| Formula | Symmetry | Case | Method | Remark | Result |
|---|---|---|---|---|---|
| monoclinic HfO2 | P21/c, #14 | Zr atom occupying a Hf lattice site next to a Sr atom occupying a Hf lattice site, charge -1, spin 1/2, about C1 symmetry, nucleus: O with 2 Hf at 2.03 to 2.10 Å, 1 O at 2.09 Å and 1 Sr at 2.37 Å, with the most spin | DD-PBE0 on HSE06 geometries | - | isotropic ¹⁷O hyperfine coupling a -50.3 MHz; axial ¹⁷O hyperfine coupling b (A∥ = a + 2b) -90.9 MHz; quadrupole coupling eQVzz/h of ¹⁷O -9.17 MHz; net spin on the atom (in its Voronoi cell) 0.558 electrons |
| sapphire (Al2O3) | - | Au interstitial, charge 0, spin 1/2, about C1 symmetry, nucleus: O with 3 Al at 1.80 to 1.90 Å and 1 Au at 2.19 Å, 2.19 Å from the atom with the most spin | HSE06 | this charge is never the stable one | isotropic ¹⁷O hyperfine coupling a -137 MHz; axial ¹⁷O hyperfine coupling b (A∥ = a + 2b) -21.4 MHz; quadrupole coupling eQVzz/h of ¹⁷O -1.67 MHz; field-gradient asymmetry η 0.51; net spin on the atom (in its Voronoi cell) 0.128 electrons; net s spin on the atom (in its PAW sphere) 0.015 electrons |
| HfO4Si | I41/amd, #141 | Y atom occupying a Hf lattice site next to a La atom occupying a Hf lattice site, charge 0, spin 1, about C1 symmetry, nucleus: O with 1 Si at 1.65 Å and 1 Hf at 2.09 Å, with the most spin | PBEsol on HSE06 geometries | the defect's images may have set the spin's place | isotropic ¹⁷O hyperfine coupling a -15.2 MHz; axial ¹⁷O hyperfine coupling b (A∥ = a + 2b) -33.8 MHz; quadrupole coupling eQVzz/h of ¹⁷O -6.10 MHz; net spin on the atom (in its Voronoi cell) 0.424 electrons |
| HfZrO4 | Pc | C on O's site next to Y on Hf's site, polar orthorhombic phase, Hf and Zr in alternate (001) planes, charge 0, spin 1/2, on the O site with 2 Hf and 2 Zr at a mean 2.19 Å, about C1 symmetry, nucleus: O with 1 C at 1.43 Å, 2 Zr at 2.17 to 2.22 Å and 2 Hf at 2.58 to 2.73 Å, 1.43 Å from the atom with the most spin | DD-PBE0 on HSE06 geometries | this charge is never the stable one | isotropic ¹⁷O hyperfine coupling a -10.6 MHz; axial ¹⁷O hyperfine coupling b (A∥ = a + 2b) -18.6 MHz; quadrupole coupling eQVzz/h of ¹⁷O -7.56 MHz; net spin on the atom (in its Voronoi cell) 0.107 electrons |
| ZrSiO4 | I41/amd | La on Zr's site next to interstitial H, charge -1, spin 1/2, about C1 symmetry, nucleus: O with 1 H at 0.99 Å, 1 Si at 1.68 Å, 1 Zr at 2.36 Å and 1 La at 2.57 Å, 2.36 Å from the atom with the most spin | PBEsol on HSE06 geometries | this charge is never the stable one | isotropic ¹⁷O hyperfine coupling a 4.95 MHz; axial ¹⁷O hyperfine coupling b (A∥ = a + 2b) -0.68 MHz; net spin on the atom (in its Voronoi cell) 0.022 electrons |
| alpha-quartz SiO2 | P3221 | Ga on Si's site next to interstitial Li, charge -1, spin 1/2, about C1 symmetry, nucleus: O with 1 Si at 1.58 Å, 1 Li at 1.82 Å and 1 Ga at 2.01 Å, 2.01 Å from the atom with the most spin | DD-PBE0 on HSE06 geometries | this charge is never the stable one | isotropic ¹⁷O hyperfine coupling a -28.3 MHz; axial ¹⁷O hyperfine coupling b (A∥ = a + 2b) -1.36 MHz; quadrupole coupling eQVzz/h of ¹⁷O -4.26 MHz; net spin on the atom (in its Voronoi cell) 0.011 electrons |
| rutile (O2Ti) | - | W atom occupying a Ti lattice site, charge 0, spin 1, about Cs symmetry, nucleus: O with 3 Ti at 1.88 to 2.03 Å, 2.03 Å from the atom with the most spin | r²SCAN on HSE06 geometries | in a test radical the isotropic part was over 25% off the all-electron value | isotropic ¹⁷O hyperfine coupling a 1.99 MHz; axial ¹⁷O hyperfine coupling b (A∥ = a + 2b) -1.09 MHz |
| MgO | - | N atom occupying an O lattice site next to an Al atom occupying a Mg lattice site, charge +1, spin 1/2, about C2v symmetry, nucleus: O with 6 Mg at 2.09 to 2.11 Å, 3.06 Å from the atom with the most spin, mean of 4 alike | r²SCAN on HSE06 geometries | in a test radical the isotropic part was over 25% off the all-electron value | isotropic ¹⁷O hyperfine coupling a -0.46 MHz; axial ¹⁷O hyperfine coupling b (A∥ = a + 2b) -1.47 MHz |
| monoclinic ZrO2 | P21/c | La on Zr's site next to a vacancy of O, charge 0, spin 1/2, on the O site with 3 Zr at a mean 2.09 Å, about C1 symmetry, nucleus: O with 4 Zr at 2.15 to 2.33 Å, 2.15 Å from the atom with the most spin | HSE06 | - | isotropic ¹⁷O hyperfine coupling a -9.62 MHz; axial ¹⁷O hyperfine coupling b (A∥ = a + 2b) -4.64 MHz; quadrupole coupling eQVzz/h of ¹⁷O 0.49 MHz; field-gradient asymmetry η 0.62; net spin on the atom (in its Voronoi cell) 0.079 electrons; net s spin on the atom (in its PAW sphere) 0.001 electrons |
| hexagonal La2O3 | P-3m1 | Y on La's site, charge +1, spin 1/2, about C1 symmetry, nucleus: O with 1 Y at 2.26 Å and 3 La at 2.38 to 2.49 Å, 3.01 Å from the atom with the most spin | PBEsol on HSE06 geometries | - | isotropic ¹⁷O hyperfine coupling a -3.12 MHz; axial ¹⁷O hyperfine coupling b (A∥ = a + 2b) -9.52 MHz; quadrupole coupling eQVzz/h of ¹⁷O -1.39 MHz; net spin on the atom (in its Voronoi cell) 0.062 electrons |
| β-Ga2O3 | C2/m, #12 | Fe atom occupying a Ga lattice site, charge -1, spin 2, on the Ga site with 6 O at a mean 2.00 Å, about Cs symmetry, nucleus: O with 2 Ga at 1.81 Å and 1 Fe at 2.01 Å, 2.01 Å from the atom with the most spin | r²SCAN on HSE06 geometries | in a test radical the isotropic part was over 25% off the all-electron value | isotropic ¹⁷O hyperfine coupling a -16.7 MHz; axial ¹⁷O hyperfine coupling b (A∥ = a + 2b) -1.33 MHz |
| tetragonal rutile O2Sn | - | Au atom occupying a Sn lattice site, charge -1, spin 1, about D2h symmetry, nucleus: O with 2 Sn at 2.02 Å and 1 Au at 2.16 Å, 2.16 Å from the atom with the most spin, mean of 4 alike | DD-PBE0 on HSE06 geometries | the ground state is unsure | isotropic ¹⁷O hyperfine coupling a -48.2 MHz; axial ¹⁷O hyperfine coupling b (A∥ = a + 2b) -12.8 MHz; quadrupole coupling eQVzz/h of ¹⁷O 7.57 MHz; net spin on the atom (in its Voronoi cell) 0.152 electrons |
| cubic Y2O3 | Ia-3 | Ge on Y's site next to Ge on Y's site, charge -1, spin 1/2, on the Y site with 6 O at a mean 2.28 Å and the Y site with 6 O at a mean 2.28 Å, about C1 symmetry, nucleus: O with 1 Ge at 1.87 Å and 3 Y at 2.36 to 2.45 Å, 1.87 Å from the atom with the most spin | DD-PBE0 on HSE06 geometries | this charge is never the stable one | isotropic ¹⁷O hyperfine coupling a -74.1 MHz; axial ¹⁷O hyperfine coupling b (A∥ = a + 2b) -17.3 MHz; quadrupole coupling eQVzz/h of ¹⁷O -4.43 MHz; net spin on the atom (in its Voronoi cell) 0.107 electrons |